| Compound | Space group | Case | Theory | Result |
|---|---|---|---|---|
| L12 VIr3 | - | neutral O interstitial defect (O_i), 32-atom supercell | r2SCAN+rVV10 | density of states N(E) averaged over approximately EF ± 0.4 eV 0.589 states/eV per atom |
| tetragonal strontium hafnium ruthenium oxide (Sr2HfRuO6) | #87 | N dopant on an O site (NO) (4-fold site), 16.7% N substitution | LAK | density of states N(E) averaged over approximately EF ± 0.4 eV 0.066 states/eV per atom; spin polarization P close to the Fermi level 16.44 %; net magnetic moment of the simulation cell (spin only) 2.999 μB; maximum local spin moment 1.827 μB |
| trigonal W-Mo compound WMo2 | #164 | Zr dopant on a W site (ZrW), 16.7% Zr substitution | BLYP | density of states N(E) averaged over approximately EF ± 0.4 eV 0.565 states/eV per atom |
| rhombohedral ordered Zr0.5Ti0.5N | #166 | vanadium dopant on a Ti site, 25% V substitution | r2SCAN+rVV10 | density of states N(E) averaged over approximately EF ± 0.4 eV 0.336 states/eV per atom; spin polarization P close to the Fermi level -5.67 %; maximum local spin moment 1.721 μB |